crystal & symmetry & case & measured & method & theoretical band gap [eV] \\
\hline
Ir$_2$Zr$_2$Ca & No. 69 & - & - & MS2 & 0.00 \\
Cu$_3$Sc$_3$SiGe$_2$ & No. 189 & - & - & DFT-LDA & 0.00 \\
ordered Ga$_{0.25}$Al$_{0.75}$P$_{0.5}$Sb$_{0.5}$ (010) & No. 8 & 8.2 Å thin film & - & DFT (PBEsol) & 0.93 \\
CdTe (010) & No. 62 & 9.5 Å thin film & bulk CdTe (F-43m): band gap 1.45 eV (bulk) & HSE06 hybrid DFT & 2.30 \\